Simulation summary

MACE-MPA-0 (machine-learned potential) run on IrCoNiSi6 in I4mm finished: bulk modulus K = 176 GPa
DFT (PBEsol) run on Fe3Si in Pm-3m finished: bulk modulus K = 207 GPa
MEAM (force field) run on MnFe2Co8Ni in Cmm2 finished: bulk modulus K = 198 GPa
DFT (PBE) run on Rb2P3 in Fmmm finished: bulk modulus K = 15 GPa
DFT (PBEsol) run on Al2NP in R3m finished: bulk modulus K = 114 GPa
DFT (r2SCAN) run on In2GaSbAs2 in P3m1 finished: bulk modulus K = 55 GPa
optB88-vdW run on wurtzite SiGe in P6_3mc finished: bulk modulus K = 74 GPa
DFT (LDA) run on galena (PbS) in Fm-3m finished: bulk modulus K = 65 GPa [measured: bulk modulus = 52.88 GPa (galena, 298 K)]